DFT results

formula; space group; method; remark; result
Cs2Se2O7; P21; DFT (r2SCAN); -; "volumetric mass density 4.07 g/cm³; formation energy ΔE_cp relative to the most competing phases -24 meV atom⁻¹; atomization energy per atom 3.60 eV per atom"
orthorhombic BeSi2Y2; Cmcm; DFT (r2SCAN); the magnetic order is undecided; "max. atomic moment 0.16 μ_B; J_s 0.00 T; magnitude of the spin polarization at the Fermi level 0.00 %; energetic preference for ferromagnetism over the lowest-lying alternative ordering -3 meV per magnetic atom"
trigonal CaCuNiTe3; P3; DFT (r2SCAN); -; formation energy -0.69 eV per atom
trigonal I2Sr; P-3m1; derived from diffusion Monte Carlo on cohesion (with LDA's fixed nodes) and from the RPA on formation and cohesion (on r2SCAN's orbitals); -; RPA underbinding in the cohesive energy 0.20 eV per atom
TiMo4Ga2; R-3m; DFT (r2SCAN); the magnetic order is undecided; net magnetic moment μ 0.07 Bohr magnetons per atom
triclinic GeNiO5Ru; P-1; r2SCAN+U; -; "volumetric mass density 6.52 g/cm³; formation energy ΔE_cp relative to the most competing phases 40 meV atom⁻¹; density of states at the Fermi energy 0.16 per eV per atom"
rhombohedral Br6Cl6Cr3Cs3GeRb; R-3m; hybrid DFT (HSE06); -; calculated direct band gap 1.62 eV
monoclinic Ga2Ni2O5; C2/m; r2SCAN+U; -; formation energy -1.75 eV per atom
tetragonal HfNb2S2Ta; P4mm; MS2; -; calculated band gap 0.00 eV
orthorhombic BiNi2O6Ti; Pbcn; r2SCAN+U+rVV10; -; formation energy -1.76 eV per atom
monoclinic B12C2Si; Cm; DFT (r2SCAN); -; bulk elastic modulus 231 GPa
SrZrSi; P4/nmm; DFT (r2SCAN); -; formation energy -0.46 eV per atom
rhombohedral Al3BC4Si (0001); R3m; DFT (r2SCAN); may be polar; surface energy 1.82 J/m2
rhombohedral Co15CrSc8; R-3m; DFT (r2SCAN); -; "max. atomic moment 2.52 μ_B; J_s 0.68 T; magnitude of the spin polarization at the Fermi level 52 %; energetic preference for ferromagnetism over the lowest-lying alternative ordering 33 meV per magnetic atom"
Ba6Si2OS; C2/m; r2SCAN+rVV10; -; net magnetic moment μ 0.00 Bohr magnetons per atom
rhombohedral HgNiO6Ti2; R-3; r2SCAN+U; -; "volumetric mass density 6.66 g/cm³; formation energy ΔE_cp relative to the most competing phases 46 meV atom⁻¹"